[RPBE//r2SCAN+rVV10] (2×1)-reconstructed Si(100) carrying one F on every dimer atom, etch step (*Si)2(*SiF)Si• + PF5(g) → (*Si)2(*SiF)SiF + PF4(g) (the dangling bond taking F from PF5), surface unit cell of 1.18 nm² (remark: not checked against measurements): net reaction energy including product desorption, relative to the separated reactants = -0.35 eV
[r2SCAN ΔSCF on r2SCAN+rVV10 geometries] α-cristobalite SiO2(101) slab with single (Q3) silanols at a coverage of 4.9 nm⁻², Zn atom (bonded to 2 Cl, and to 2 O of the surface) of intact adsorbed ZnCl2, surface coverage 0.61 nm⁻² (remark: not checked against measurements): XPS chemical shift of Zn 2p3/2 vs. Zn bonded to 2 Cl in ZnCl2(g) = -2.43 eV, Zn 2p3/2 XPS shift due to initial-state effects, relative to Zn with 2 bonded Cl neighbors in ZnCl2 vapor = -1.78 eV, electronic relaxation part of the zinc 2p3/2 XPS shift, referenced to Zn attached to 2 Cl in ZnCl2 vapour = -0.65 eV
[r2SCAN+rVV10] antipolar Pbca-ZrO2 with 3.12% of the host cations replaced by barium and 1.56% of the oxygen sites left vacant to compensate, epitaxially strained to the (111) plane of the polar phase at -1% biaxial strain, in its own lowest-energy orientation, single Zr31BaO63 SQS (remark: not checked against measurements): energy referenced to the polar Pca21 film = -19.8 meV per formula unit
[r2SCAN + Landauer transport] RuAl (CsCl structure) Σ3 (111)[1-10] STGB containing Si substituted for Ru, 6.49 at/nm² of solute (remark: this method missed its lab check on pure metals' clean boundaries; the functionals differ widely on the added resistance; may not be converged): increase in resistance-area product over the clean boundary = 0.22 fΩ m², resistance-area product = 1.72 fΩ m², R̄ = 70.5 %, Landauer conductance per unit area = 0.4090 ×10¹⁵ S/m²
[HSE06] monoclinic ZrO2 (space group P21/c), As on O's site, charge 0, spin 1/2, on the O site with 3 Zr at a mean 2.09 Å, about C1 symmetry, nucleus: Zr with 6 O at 2.03 to 2.27 Å and 1 As at 2.83 Å, 2.83 Å from the atom with the most spin (remark: this charge is never the stable one): ⁹¹Zr quadrupole coupling constant C_Q = -35.5 MHz, η_Q = 0.59, ∫(ρ↑ − ρ↓) dV over the atom's Voronoi cell = 0.045 electrons, s-projected spin magnetization within the atom's PAW sphere = 0.005 electrons, p-orbital spin population in the atom's PAW sphere = 0.001 electrons, d contribution to the site's PAW-sphere spin magnetisation = 0.023 electrons
[rev-vdW-DF2//r2SCAN+rVV10] clean Si(001)-2×1, strained by +3.0% in its plane, reaction Te (adatom) + Si (top layer) → Te (top layer) + Si (adatom) (an adatom's exchange into the top layer), 2.51 nm² cell (remark: not checked against measurements; a bare dimer is flat rather than buckled in some state; on this stretched face a flat dimer may be lower): ΔE_rxn = 0.49 eV, best-site reaction energy to the product, among the sites sampled = 0.46 eV
[transition-state theory on rev-vdW-DF2//r2SCAN+rVV10] bare ruthenium(0001), reaction Ta(NMe2)5 → C10H29N5Ta* + H* (by C-H scission; Ta(NMe2)5 = pentakis(dimethylamido)tantalum) at a full inhibitor layer of acetic acid (bound by AcOH → C2H3O2* + ½ H2; 7.6 per nm²), less one molecule per cell,, 1.57 nm² supercell, gas pressure 10 Pa (remark: not checked against measurements; a product has no bond to the surface, and might desorb; assumes that the H is carried off; with estimated vibrations): lg(r_net / s⁻¹) per site, competing pathways excluded, T = 150 °C = -24.3, lg(r_net / s⁻¹) per site, competing pathways excluded, T = 250 °C = -20.9, lg(r_net / s⁻¹) per site, competing pathways excluded, T = 350 °C = -18.5
[RPBE//r2SCAN+rVV10] otherwise clean silicon (001) surface with 2×1 periodicity and a single germanium atom immediately below the reaction site, reaction SiH2* → SiH* + H* (decomposition of an adsorbed fragment; the group's H moves to a surface Si atom that is bonded to its site) bridging neighbouring atoms of two dimers in one row (Si and Si), surface cell area 2.36 nm² (remark: r2SCAN+rVV10 missed its lab check on barriers; a state with two lone dangling bonds may have a lower, spin-polarized form): forward activation energy = 0.78 eV, reverse barrier = 0.63 eV
[HSE06] wurtzite ZnO (space group P63mc), Ag on Zn's site, charge +1, spin 1, about Cs symmetry, nucleus: Zn with 4 O at 1.95 to 2.01 Å, 3.41 Å from the atom with the most spin, mean of 2 alike (remark: the isotropic part lacks core polarization): smallest-magnitude principal value of the ⁶⁷Zn hyperfine tensor = -5.03 MHz, middle ⁶⁷Zn A-tensor principal value (ordered by magnitude) = -5.47 MHz, ⁶⁷Zn A-tensor principal value (largest by magnitude) = -7.14 MHz
[r2SCAN with HSE06 band edges] tausonite (O3SrTi), Y dopant on a Sr site (Y(Sr)) (remark: a further charge may be stable; this method missed its lab check): highest thermodynamically stable charge state = 1 e, lowest stable defect charge state = 0.00 e
[r2SCAN+rVV10] one Al atom on suspended single-layer 1T-SnS2 with a closest-spaced pair of V_S, one per face, in its adsorbed configuration (remark: the spin state depends on the k-mesh): Hirshfeld spin moment of Al = 0.03 μ_B, total magnetic moment = 1 μ_B
[PBE0-D3(BJ)] gaseous [Zn(CF3)2]2: dipole moment μ = 0.09 D, ε_HOMO = -8.88 eV, calculated HOMO-LUMO separation = 7.23 eV, ZPE correction to the electronic energy = 142.0 kJ mol⁻¹, standard-state entropy at 298 K = 654 J/(mol K), harmonic IR peak position of the most intense band = 1102 cm⁻¹
[PBE0-D3(BJ)] gas-phase reaction ZnH(NEt2) → ZnH2 + EtN=CHMe: absolute wavenumber of the transition state's imaginary normal mode = 721 cm⁻¹, C-H distance of the breaking bond at the TS = 1.636 Å, Zn-N distance of the breaking bond at the TS = 2.049 Å, Zn···H separation in the TS structure for the nascent bond = 1.680 Å
[scalar-relativistic Hartree-Fock] nickel–lutetium neutral-atom pair in isolation, lowest state found, E(AB) − E(A) − E(B) (remark: not checked against measurements): interaction energy at a separation of 1.3 Å = 31.88 eV, interaction energy at a separation of 1.4 Å = 20.78 eV, interaction energy at a separation of 1.5 Å = 14.12 eV, interaction energy at a separation of 1.6 Å = 10.07 eV, interaction energy at a separation of 1.8 Å = 5.880 eV, interaction energy at a separation of 2 Å = 3.310 eV
[r2SCAN+rVV10] SiI4 adsorbate on a clean TiSi2(001) substrate (C54 phase), adsorbed without dissociation, 0.64/nm² (remark: partly dissociated, with a bond stretched by over 18%; the thin slab distorts; the surface is metastable, as it has a lower form; at best metastable, as a reacted form is lower in r2SCAN+rVV10; a bond of the surface opens): surface deformation energy = 0.32 eV, E_def(adsorbate) = 2.79 eV, interaction energy between the deformed adsorbate and the deformed surface = -6.57 eV, nonlocal dispersion component of E_ads = -0.71 eV, change in zero-point energy upon adsorption = -0.02 eV, harmonic wavenumber of the highest-frequency adsorbate mode = 302 cm⁻¹
[HSE06 on r2SCAN geometries] CSi (space group P6_3mc), 4H structure, (10-10)[0001] shear strain applied, other strain components free to relax (remark: the same calculation in r2SCAN missed its lab check): theoretical shear strength estimated at the r2SCAN peak-stress strain = 38.9 GPa